Simulation summary

r2SCAN predicts that the neutral point defect V(In) (site 5 of 5) in ordered InAs0.4Sb0.6 (space group #8) (periodic cell with 30 atoms) has an average outward breathing displacement of the defect's nearest neighbours of -0.669 Å and a largest atomic shift in the host crystal of 2.423 Å. PBE gives the neutral point defect V(N) in InGdN2 (space group #166) (periodic cell with 28 atoms) an average outward breathing displacement of the defect's nearest neighbours of 0.024 Å and a largest atomic shift in the host crystal of 0.075 Å. PBE+D3(BJ) gives the neutral point defect V(Mo) (next to 3 S and 3 Te) in ordered MoSSe0.5Te0.5 (space group #156) (periodic cell with 24 atoms) an average outward breathing displacement of the defect's nearest neighbours of -0.069 Å and a largest atomic shift in the host crystal of 0.154 Å. PBEsol predicts that the neutral point defect V(Ti) in ordered Hf0.5Ti0.5O2 (space group #18) (periodic cell with 24 atoms) has an average outward breathing displacement of the defect's nearest neighbours of 0.193 Å and a largest atomic shift in the host crystal of 0.369 Å.